Formula & Space group & Method & ε(0) & experiment \\
\hline
monoclinic WO$_3$ & P2$_1$/c & DFT-r2SCAN & 35.5 & WO3 (monoclinic, P21/c): static permittivity = 1000 (298 K, approximate value) \\
monoclinic Sn$_3$(PO$_4$)$_2$ & P2$_1$/c & DFT-r2SCAN & 8.1 & - \\